First-principles data

| crystal | symmetry | lab value | functional | result |
|---|---|---|---|---|
| chalcopyrite silver indium ditelluride | - | smallest direct gap 1.12 eV (300 K, absorption) | DFT-HSE06 | calculated minimum direct energy gap 0.984 eV |
| In4GaAlN6 | P3m1 | - | MN15 | calculated minimum direct energy gap 2.814 eV |
| CaSr3S4 | P4/mmm | - | evGW@r2SCAN | calculated minimum direct energy gap 4.876 eV |
| Pb7S2Se3Te2 | R3m, no. 160 | - | DFT-HSE06 | calculated minimum direct energy gap 1.619 eV; directionally averaged hole effective mass (harmonic mean) 0.911 m₀ |